Simulation summary

Compound	Space group	Case	Method	Remark	Harmonic average of the effective mass of holes over crystal directions [m_e]
CdSc2S4	R-3m, rhombohedral	-	vdW-DF-C09	doubtful	0.942
C10H10Au2Cl2N2O2	P-1, triclinic	-	HSE06+D3	doubtful	6.178
Li2NbVSe4	P-6m2, hexagonal	-	r²SCAN-L	doubtful: the gap is so narrow that the bands may be inverted	0.981
Sr2LuBiO6	C2/m	+1.6% biaxial strain in the (010) plane, other dimensions held	r²SCAN	doubtful	1.284
ordered In0.25Ga0.75P	P-4m2, tetragonal	lattice fixed to that of InAl3P4	r²SCAN	-	0.230
PNbO4	C2/c, monoclinic	-	LDA	-	2.536
In2Al2BP5	Cm	-	r²SCAN	-	0.269
PbH3Br	Cmc2_1, orthorhombic	at p = 5 GPa	r²SCAN-L	-	0.798